Task: estimate the HSEsol result for a 2D sheet of BiSbSeTe2 in R3m (1 layer) (remark: doubtful).
Answer: ionisation energy 6.06 eV

Q: What does PBEsol give for O substituting for N in VWCN in R3m (25% O)?
A: The electronic density of states near the Fermi level (within about 0.4 eV) is 0.518 states/eV per atom.